DFT results

Formula, Symmetry, Case, Method, Remark, Result
β-Si₃N₄(0001) surface terminated with 6.0 OH and 6.0 NH per nm², -, "band of the symmetric Hf-Cl stretch of Cl bonded to Hf (one mode per cell) at the reacting site after the step O-H* + HfCl4 → O-HfCl3* + HCl, 1.5 nm² cell", rev-vdW-DF2, "such values missed their lab check in r2SCAN+rVV10; the product may have lower forms; less sure, as it couples to atoms that were held", harmonic vibrational frequency 364 cm-1
"SiO₂(101) (α-cristobalite, 4.9 single silanols/nm²)", -, "band of the rock of CH3 bonded to N (the 2nd highest in wavenumber of 4 such; one mode per cell) at the reacting site after the step Hf-O-H* + SiH(NMe2)3 → Hf-O-SiH(NMe2)2* + HNMe2 (earlier: HfCl4 binds at O-H and loses Cl as HCl, then H2O replaces the grafted group's Cl with OH, releasing HCl (three times)), 1.6 nm² cell", rev-vdW-DF2, such values missed their lab check in r2SCAN+rVV10; the product may have lower forms, harmonic vibrational frequency 1229 cm-1
β-Ga₂O₃, C2/m, "substitutional Mg impurity at the Ga site next to a substitutional S impurity at the O site, charge +3, at a 6-fold site of Ga and a 3-fold site of O, C1 symmetry, local vibrational mode: the 2nd highest of 2, mainly a stretch of O-S", HSE06 at r²SCAN's lattice, "its lab check passed, but had no case like this; may lie within the host's longitudinal optical band", harmonic frequency 883 cm-1
Ru(0001) with no preadsorbed species, -, "band of the C-H stretch of CH bonded to two C (one mode per cell) at the reacting site before the step C5H5* + H* → CpH (earlier: CpH dissociates at a bond to H), 1.0 nm² cell", rev-vdW-DF2, such values missed their lab check in r2SCAN+rVV10, harmonic vibrational frequency 2959 cm-1
Ir(111) with no preadsorbed species, -, "band of the symmetric Mo-F stretch of F bonded to Ir and Mo (mixed with the skeletal bend at Mo bonded to five F and Ir; the higher in wavenumber of 2 such; one mode per cell) at the reacting site after the step MoF6 → MoF5* + F*, 1.0 nm² cell", rev-vdW-DF2, such values missed their lab check in r2SCAN+rVV10; the product may have lower forms, harmonic vibrational frequency 345 cm-1
Al(111) with no preadsorbed species, -, "band of the symmetric C-H stretch of CH3 bonded to Si (3 modes per cell) at the reacting site after the step SiMe3(NMe2) → SiMe3* + NMe2*, 1.1 nm² cell", PBEsol, such values missed their lab check in r2SCAN+rVV10; the product may have lower forms, intensity-weighted mean harmonic frequency 2930 cm-1
amorphous InGaZnO₄ surface model (OH coverage = 6.9 nm⁻²), -, "band of the O-H stretch of hydrogen-bonded OH bonded to Ga and In (one mode per cell) at the reacting site before the step O-H* + O-SiMe2(NMe2)* → (O)2SiMe2* + HNMe2 (earlier: SiMe2(NMe2)2 binds at O-H and loses NMe2 as HNMe2), 1.2 nm² cell", r²SCAN+rVV10, "such values missed their lab check in r2SCAN+rVV10; one small patch, and a learned potential made the glass", harmonic vibrational frequency 2553 cm-1; harmonic frequency with H replaced by D 1875 cm-1
clean (2 × 1) Si(001) surface, -, "band of the bend of OH bonded to Si (mixed with the Si-O stretch of OH bonded to Si; one mode per cell) at the reacting site after the step H2O(g) → OH* + H* (at the two atoms of one dimer (bare Si and bare Ge)), 2.4 nm² cell", r²SCAN+rVV10, the product may have lower forms, harmonic vibrational frequency 801 cm-1; harmonic frequency with H replaced by D 629 cm-1
HfO2, Pca21, "Mg on Hf's site next to N on O's site, charge +2, at a 3-fold site of O, C1 symmetry, local vibrational mode: the 2nd highest of 2, an asymmetric O-N-O stretch", HSE06 at r²SCAN's lattice, "its lab check passed, but had no case like this", harmonic frequency 1023 cm-1
Mo(110) with no preadsorbed species, -, "band of the skeletal bend at C bonded to two C, Mo and N (mixed with the skeletal bend at CH bonded to two C and two Mo; the 2nd highest in wavenumber of 3 such; one mode per cell) at the reacting site after the step aniline → NHPh* + H* (aniline dissociates at a bond to H), 1.1 nm² cell", r²SCAN+rVV10, such values missed their lab check in r2SCAN+rVV10; the product may have lower forms, harmonic vibrational frequency 585 cm-1; harmonic frequency with H replaced by D 554 cm-1
wurtzite GaN, P63mc, "Sc on Ga's site next to interstitial N, charge -1, C1 symmetry, local vibrational mode: the 3rd highest of 5", PBEsol at r²SCAN's lattice, the structure may be metastable in r2SCAN; may lie within the host's longitudinal optical band, harmonic frequency 749 cm-1